Calculated properties

When AuBiOS (space group Cmme) is calculated with DFT-LDA, the bulk modulus is 103 GPa. When Ca2ZnSn (space group P4/mmm) is calculated with HSE06 hybrid DFT, the elastic Debye temperature is 263.1 K. We ran MACE-MPA-0 (machine-learned potential) on LiBaSeH (space group P4/nmm) and found that its formation energy is -1.1 eV per atom. When PtVTe3S (space group P3m1) is calculated with v2-sregTM, the magnetic moment is 0.3 μB per atom. We ran DFT (PBEsol) on Ta3Ge2Si4 (space group C222) and found that its formation energy is -0.5 eV per atom. When WPtS3Te (space group P3m1) is calculated with r2SCAN-L (remark: doubtful: it includes the strain energy of another functional's geometry), the formation energy is -0.3 eV per atom. We ran r2SCAN meta-GGA on AgIrS2 (space group R-3m) and found that its calculated smallest direct gap is 1.320 eV. When LiHfRhGe (space group F-43m) is calculated with DFT (PBEsol), the static dielectric constant is 27. We ran PET-MAD-S 1.6+D3(BJ) (machine-learned potential) on Sc3Se2SF3 (space group R32) and found that its elastic constant C44 is 42.90 GPa, its Poisson's ratio (Hill average) is 0.319, its longitudinal speed of sound in a polycrystal is 6.055 km/s, its transverse speed of sound in a polycrystal is 3.120 km/s and its elastic Debye temperature is 420.6 K. We ran r2SCAN meta-GGA on K2LaBiTe4 (space group P2/m) and found that its volume is 38 Å³ per atom. When MnHfF6 (space group Fm-3m) is calculated with DFT (PBEsol) (remark: without LO-TO splitting), the highest zone-center phonon is 641 cm⁻¹. When Eu2Bi3 (space group Immm) is calculated with r2SCAN meta-GGA, the calculated band gap is 0.0 eV.